DFT results

- tetragonal bismuth uranium nitride BiU2N2 [I4/mmm]: DFT (r2SCAN) computed E_g (with SOC) 0.00 eV
- tetragonal niobium boride NbB2 [I41/amd]: DFT (r2SCAN) ħω_p,a 8.4 eV, ħω_p,c 7.9 eV
- Ba2Hf3S8 [C2/m]: r2SCAN+rVV10 Ba-projected ⟨ω_ph⟩ 90 cm⁻¹, Hf-projected ⟨ω_ph⟩ 110 cm⁻¹, S-projected ⟨ω_ph⟩ 238 cm⁻¹
- moncheite (PtTe2), Pt 4f7/2 core-level photoemission: hybrid DFT (HSE06) Fermi-referenced E_B 71.37 eV